DFT results

We ran DFT-r2SCAN on an In atom (with a share of the trapped electrons; neighbours O at 2.09, 2.23, 2.38 and 2.40 Å; nearest metal Zn at 2.65 Å; 1.89 Å from the defect) at an O vacancy (charge 0; the missing O was bonded to 1 In, 1 Ga and 2 Zn; nearest metals In at 1.9 Å, Zn at 2.0 Å, Zn at 2.2 Å, Ga at 2.3 Å and Zn at 3.6 Å) in amorphous InGaZnO4 of low density (5.53 g/cm³) (remark: such values missed their lab check, which had only other elements; a learned potential made the glass) and found that its ¹¹⁵In nuclear quadrupole coupling constant (C_Q) is -350 MHz and its asymmetry ηQ of the quadrupole coupling tensor is 0.50.